| compound | system | method | partial charge of the reacting Cu atom at the transition state from Bader analysis [e] | partial charge of the reacting Hf atom at the transition state from Bader analysis [e] |
|---|---|---|---|---|
| bare Cu(111) | reaction [C4H4N]* + Hf(NMe2)4 → NMe2* + [C4H4N]Hf(NMe2)3* (Hf(NMe2)4 = tetrakis(dimethylamido)hafnium) at a full inhibitor layer of pyrrole (bound by pyrrole → C4H4N* + ½ H2; 4.0 per nm²), less one molecule per cell,, 1.48 nm² cell | r2SCAN+rVV10 | 0.21 | 2.46 |